{"formula": "orthorhombic diantimony triselenide", "case": "substitutional bismuth impurity at the antimony site, 4c site, 6-fold coordinated by selenium, average site–Se distance 2.95 Å", "xc": "r²SCAN+rVV10 with HSE06 band edges", "remark": "spin-orbit coupling matters here, and is left out; a charge may not be stable", "transition level above valence band (+2/0) [eV]": 0.12, "transition level below conduction band (+2/0) [eV]": 1.30}
{"formula": "CNH* → CN* + H* on Si-terminated IrSi(011) (b < a < c) with 15.3 Si nm⁻² preadsorbed", "case": "surface cell area 1.57 nm²", "xc": "r²SCAN+rVV10//rev-vdW-DF2", "remark": "the same calculation in rev-vdW-DF2 missed its lab check on clean surfaces' barriers; the surface itself rearranges; an adsorbed state may be short-lived; the barrier may be far too high, as the path may not begin at the reactant's lowest pose; the layer is metastable", "activation barrier from the adsorbed reactant [eV]": 1.25}
{"formula": "the gas-phase ligand exchange RhF6 + Zn(C2H5)2 → Rh(C2H5)F5 + Zn(C2H5)F", "xc": "ωB97X-D3(BJ)", "remark": "a species has a lower, rearranged form; a species is a high-lying quartet, not what would really form", "reaction entropy at 298 K and 1 bar [J/(mol K)]": 33.3, "zero-point contribution to the reaction enthalpy [kJ/mol]": -4.7}
{"formula": "α-In2Se3-prototype monolayer AlInSeTe2 (top to bottom Te-In-Se-Al-Te)", "case": "polar starting point (bottom metal in tetrahedra, top metal in octahedra), relaxed", "xc": "PBEsol with spin-orbit coupling", "remark": "not checked against measurements", "valence band maximum relative to the vacuum above (at Γ) [eV]": -5.040, "conduction band minimum relative to the vacuum above (at 0.95 of the way from Γ to M) [eV]": -4.596}
{"formula": "(100)-oriented Si0.5Ge0.5 in the 2×1 dimer reconstruction with one chemisorbed Cl at every dimer atom", "case": "C atom (bonded to H, N and C; one of 2 alike) of intact adsorbed pyridine, coverage 0.82 × 10¹⁴ cm⁻²", "xc": "r²SCAN+rVV10", "remark": "one random arrangement of the alloy; a bond of the surface opens", "bond length C-H [Å]": 1.08, "bond length C-N [Å]": 1.34, "bond length C-C [Å]": 1.38, "height above the adsorbate-free surface's top heavy atom [Å]": 0.2}
{"formula": "Ti(N(CH3)2)Cl2 adsorbed on Si-terminated C49-TiSi2(021) (axes a < c < b)", "xc": "rev-vdW-DF2", "shortest bond from adsorbate Ti to surface Si [Å]": 2.49, "shortest bond from adsorbate N to surface Si [Å]": 1.90, "Ti-N bond length within the adsorbate [Å]": 2.12, "C-N bond length within the adsorbate [Å]": 1.48, "Ti-Cl bond length within the adsorbate [Å]": 2.22}
{"formula": "Si2N2O", "sg": "Cmc21", "case": "sinoite structure, axes c < b < a, in shear on (001) along [110], other stresses relaxed", "xc": "r2SCAN", "strain energy (at 21% shear strain) [meV/atom]": 124.0, "strain energy (at 24.5% shear strain) [meV/atom]": 168.3, "strain energy (at 26.2% shear strain) [meV/atom]": 192.7, "strain energy (at 28% shear strain) [meV/atom]": 218.5, "strain energy (at 28.9% shear strain) [meV/atom]": 234.9, "strain energy (at 31.5% shear strain) [meV/atom]": 278.1}
{"formula": "hydrogenated amorphous silicon-carbon alloy (a-SiC:H) with 42 at.% H (model composition Si40C44H60)", "case": "reaction Si-CH3 + H2S → Si-SH + CH4 of one molecule with one Si-CH3 bond, one 1.89 Å bond taken as a low-product site, its attacked Si bound to 4 C and its leaving C bound to 3 H and 1 Si at 104°, 109° and 122° to the bond", "xc": "r²SCAN+rVV10", "remark": "this method missed its lab check on reaction energies; the glass is a bond-switching model", "free energy of reaction (each gas at 1 bar, with the by-product removed to the gas, 25 °C) [eV]": -0.84, "free energy of reaction (each gas at 1 bar, with the by-product removed to the gas, 400 °C) [eV]": -0.79, "free energy of reaction (each gas at 1 bar, with the by-product removed to the gas, 900 °C) [eV]": -0.70}